DFT results

Q: What does DFT (PBE) give for ordered Ga0.5Al0.5N (P3m1) (-3% biaxial strain in the (0001) plane)?
A: The electron band mass is 0.25 m_0.

Task: estimate the MACE-MPA-0 (machine-learned potential) result for IrWO5 (Amm2) (+0.8% biaxial strain in the (001) plane).
Answer: volume per atom 14 Å³ per atom

Task: estimate the PBE+U result for VCoSnO4 (Imma).
Answer: largest atomic spin magnetic moment 2.690 μB

Q: What does DFT (PBEsol) give for CdBeSeS (Pmm2)?
A: The enthalpy of formation is -0.7 eV/atom.

Q: What does PET-OMat-S (machine-learned potential) give for CuIrWTi (P4mm)?
A: The volume per atom is 15 Å³ per atom.

In the lab, unstrained NaNbO3 (Pbcm) shows a band gap of 3.4 eV (approximate typical value).
Q: What does vdW-DF-C09 give for ilmenite-type sodium niobate (R-3) (+2% uniaxial strain along [11-20])?
A: The theoretical E_gap is 3.9 eV.

Task: estimate the DFT (PBE) result for ordered PdGe0.5Si0.5 (P4mm) (+2.25% shear strain between [110] and [001]).
Answer: density of states within about 0.2 eV of the Fermi energy 0.248 states/eV per atom, mean magnitude of the group velocity on the Fermi surface 7.304 10⁵ m/s, strain energy Es 1.513 meV atom⁻¹ and shear stress τ 1.369 GPa

Q: What does DFT (PBE) give for AgYTe2 (P4/mmm) (at 1 GPa)?
A: The volume per atom is 28 Å³ per atom.

Task: estimate the SevenNet-0 (machine-learned potential) result for Bi2TaNbO8 (Pm).
Answer: volume per atom 15 Å³ per atom

Task: estimate the DFT-LDA result for GeTeO4 (Cmmm) (on the lattice of SnTeO4).
Answer: theoretical lowest direct bandgap 1.199 eV

Task: estimate the PBE+U result for Mn7RbO12 (Im-3).
Answer: enthalpy of formation -1.9 eV/atom

Task: estimate the DFT (PBE) result for Nb3TaC3 (R3m).
Answer: theoretical E_gap 0.0 eV